Computed values

[HSE06 ΔSCF on r²SCAN geometries] amorphous In-Ga-Zn oxide (In:Ga:Zn = 1:4:1), Ga atom (neighbours O at 1.93, 1.98, 2.00, 2.08 and 2.18 Å; H at 1.63 Å; nearest metal In at 3.12 Å; 1.63 Å from the defect) at interstitial H (charge -1; as H on metal; nearest metals Ga at 1.6 Å, Ga at 1.6 Å, Ga at 2.5 Å, Ga at 3.1 Å and Ga at 3.3 Å) (remark: not checked against measurements; a learned potential made the glass; usually not the lowest form at this charge; includes a lasting rearrangement of the glass; without the cell's charged background, about 0.2 eV higher per unit of positive charge): Ga 2p chemical shift in binding energy, referenced to the average of all Ga sites in the defect-free film = -0.18 eV
[HSE06 ΔSCF on r²SCAN geometries] amorphous In-Ga-Zn oxide (In:Ga:Zn = 4:1:1), metal atom (of those within 4 Å) whose 1s level changes most at interstitial H (charge +1) (remark: not checked against measurements; a learned potential made the glass; without the cell's charged background, about 0.2 eV higher per unit of positive charge; some sites aren't minima in HSE06; some sites include a lasting rearrangement of the glass): Ga 2p XPS binding-energy shift from the element's average in the defect-free film (mean over 4 Ga-occupied sites) = 0.20 eV, minimum Ga 2p core-level binding-energy shift over 4 Ga sites (relative to the Ga mean in the defect-free film) = -0.52 eV, ΔBE(Ga 2p) relative to the Ga mean in the defect-free film (max of 4 Ga sites) = 0.62 eV, In 3d XPS binding-energy shift from the element's average in the defect-free film (mean over 22 In-occupied sites) = 0.23 eV, minimum In 3d core-level binding-energy shift over 22 In sites (relative to the In mean in the defect-free film) = -0.40 eV, ΔBE(In 3d) relative to the In mean in the defect-free film (max of 22 In sites) = 0.79 eV
[LAK ΔSCF on r²SCAN geometries] amorphous Ga2O3, Ga atom (neighbours O at 1.83, 1.84 and 1.94 Å; H at 1.54 Å; nearest metal Ga at 2.91 Å; 1.54 Å from the defect) at interstitial H (charge -1; as H on metal; nearest metals Ga at 1.5 Å, Ga at 2.6 Å, Ga at 3.4 Å, Ga at 3.4 Å and Ga at 3.5 Å) (remark: not checked against measurements; a learned potential made the glass; usually not the lowest form at this charge; without the cell's charged background, about 0.2 eV higher per unit of positive charge): Ga 2p chemical shift in binding energy, referenced to the average of all Ga sites in the defect-free film = -0.85 eV
[r²SCAN ΔSCF on HSE06 geometries] amorphous SiO₂ on an amorphous InGaZnO₄ substrate, Ga atom (bonded to 4 O at 1.81 to 1.89 Å; 1.8 Å from the defect's centre; 4.4 Å into the amorphous InGaZnO4 from the interface) at a Ga vacancy with added 3 H (charge 0; 3.0 Å into the amorphous InGaZnO4 from the interface) in a stack (remark: atoms' shifts narrowly missed their lab check; one small model of the interface; includes a wider rearrangement of the stack; an unsure alignment; atoms move off their sites): EB − ⟨EB⟩ for Ga 2p (average taken inside the amorphous InGaZnO₄ without the defect) = 0.39 eV